DFT results

## TiCrAs (P-62m)
GGA-PBEsol results
energy of formation: -0.66 eV per atom